Formula  Symmetry  System  Theory  Remark  Density of states within about 0.2 eV of the Fermi energy [states/eV per atom]
VSe₂  -  sheet, +1.6% biaxial strain in its plane  PBEsol  not the ground state; doubtful  0.627
Ba₃Ca₃InBiO₂  P4̄m2  -  r²SCAN  doubtful  0.153
SrScSn₂Si₂  Amm2  -  LDA  -  0.428
MgZrOs₂C₄  P4mm  -  PW91  -  0.520